[PBEsol with a finer k-mesh on r2SCAN+rVV10 geometries] short-circuited capacitor of (100)-oriented tetragonal ZrO2 (space group P42/nmc) with (001)-oriented nickel electrodes, film of 8 cation layers held to the polar phase's cell, pseudocubic indexing, 4-fold axis in-plane and aligned with the polar phase's long axis, face-centred cubic Ni in-plane strained to the film, abrupt, single domain (remark: not checked against measurements): energy relative to the same capacitor with the film in the polar phase = 56 meV per formula unit
[LDA on r2SCAN+rVV10 geometries] short-circuited capacitor of (100)-oriented tetragonal Hf0.5Zr0.5O2 (space group P42/nmc) with (110)-oriented platinum electrodes, 8 cation planes thick, ordered alloy, clamped to the polar phase's lattice, pseudocubic indices, fourfold axis in the plane along the polar phase's long axis, fcc Pt strained to fit the film, abrupt single-domain model (remark: not checked against measurements; the electrode is strained by up to 5.7%; an electrode reconstructed; an electrode reconstructed in the reference capacitor): energy relative to the same capacitor with the film in the polar phase = 28 meV per formula unit, interface and electrostatic-field part of the energy difference from the polar capacitor = -0.29 J/m2
[LDA on r2SCAN+rVV10 geometries] a shorted capacitor of tetragonal (P42/nmc) HfO2 (100) between Rh(110) electrodes, 8 cation planes thick, clamped to the polar phase's lattice, pseudocubic indices, fourfold axis in the plane along the polar phase's long axis, fcc Rh strained to fit the film, abrupt single-domain model (remark: not checked against measurements): energy relative to the same capacitor with the film in the polar phase = 83 meV per formula unit, interface and electrostatic-field part of the energy difference from the polar capacitor = 0.02 J/m2